Simulation summary

Within r²SCAN, Ba2Au7Ga12 (P-3) is found to have a theoretical density of 9.80 g/cc, an energy relative to competing phases of 37 meV per atom, a cohesive energy of the solid of 3.32 eV per atom and a density of states at the Fermi level of 0.37 per eV per atom.